DFT results

LDA predicts that the Zr_Mo defect in α-molybdenum diboride (P6/mmm, #191) (1 in 18) (remark: doubtful: it includes the strain energy of another functional's geometry) has a substitution energy of -2.05 eV.
PBEsol gives vanadium incorporated on the Si sublattice in high-temperature barium metasilicate (1 in 8) a substitution energy of 1.86 eV.
BLYP gives the W_In defect in cubic indium arsenide (F-43m, #216) (1 in 16) (remark: doubtful: it includes the strain energy of another functional's geometry) a substitution energy of 2.59 eV.
mBEEF gives the Hg_Cu defect in 2H-YCuO2 (1 in 8) (remark: doubtful: it includes the strain energy of another functional's geometry) a substitution energy of 2.02 eV.